Simulation summary

r2SCANh gives SrBe(CN2)2 [I4/mcm, no. 140] a volume per atom of 12 Å³/atom. r2SCAN meta-GGA gives FeCoBe [I4mm, no. 107] a volume per atom of 10 Å³/atom. r2SCAN+U predicts that CuMoO4 [P-1] has a volume per atom of 13 Å³/atom. r2SCAN meta-GGA gives NdPtSe3 [Cmcm, no. 63] a volume per atom of 22 Å³/atom. r2SCAN meta-GGA gives Ir2As [Fm-3m, no. 225] a volume per atom of 16 Å³/atom. r2SCAN+rVV10 predicts that NaIn5Te8 [I-4m2, no. 119] has a volume per atom of 36 Å³/atom. HSE06 hybrid DFT predicts that Cs3CdGaO4 [P212121] has a volume per atom of 23 Å³/atom. r2SCAN meta-GGA gives Sc3ZrAu4 [Im-3m, no. 229] a volume per atom of 20 Å³/atom. r2SCAN meta-GGA gives Ag2MgSnTe4 [I-4, no. 82] a volume per atom of 34 Å³/atom. r2SCAN meta-GGA predicts that HgSi32C32 [P-3m1, no. 164] has a volume per atom of 11 Å³/atom. r2SCAN+U gives ZnNiPt2O4 [F222, no. 22] a volume per atom of 12 Å³/atom. optB86b-vdW gives AsTe2 [P-3m1, no. 164] a volume per atom of 28 Å³/atom. r2SCAN meta-GGA gives SrCaScInTe4 [P2/m, no. 10] a volume per atom of 33 Å³/atom. r2SCAN meta-GGA predicts that MnNi2Ge3 [Pnma] has a volume per atom of 14 Å³/atom. r2SCAN+rVV10 gives CsIn3F6 [Fm-3m, no. 225] a volume per atom of 18 Å³/atom. r2SCAN+rVV10 gives Bi2SF4 [R3m, no. 160] a volume per atom of 15 Å³/atom.